{"formula": "amorphous InZnO_x (In/Zn = 1/1)", "case": "In atom (with a share of the trapped electrons; neighbours O at 2.07, 2.15, 2.31 and 2.58 Å; nearest metal In at 2.67 Å; 2.65 Å from the defect) at interstitial H (charge -1; as a hydroxyl; nearest metals In at 2.6 Å, Zn at 2.6 Å, In at 2.6 Å, In at 2.9 Å and Zn at 2.9 Å)", "xc": "r2SCAN", "remark": "such values missed their lab check, which had only other elements; a learned potential made the glass; metals trap two of the electrons, and in HSE06 such forms are almost never as stable as charge +1; includes a lasting rearrangement of the glass", "quadrupole coupling C_Q of ¹¹⁵In [MHz]": -364, "field-gradient asymmetry η": 0.83}